DFT results

r2SCAN gives the 197Au Mössbauer effect in Pd$_{6}$AuZn$_{5}$ [Immm] an Au quadrupole splitting of -0.78 mm/s, an electric field gradient V$_{zz}$ at Au of -7.30 ×10²¹ V/m² and an electric field gradient asymmetry η at the gold nucleus of 0.06.

r2SCAN+SOC predicts that MnNiPd$_{2}$ [I4/mmm] has an orbital magnetic moment of manganese with spins along [110] of 0.016 μB and an orbital moment of Mn for c-axis magnetisation of 0.014 μB.

r2SCAN predicts that NaSr$_{3}$PtO$_{6}$ [R$\bar{3}$c] has a spin-wave exchange stiffness D of 407 meV Å² and a micromagnetic exchange constant of 1.0 pJ/m.

r2SCAN+SOC predicts that FeCo14Ga [Cmmm] has an orbital magnetic moment of iron with spins along the a axis of 0.054 μB and an orbital moment of Fe for c-axis magnetisation of 0.049 μB.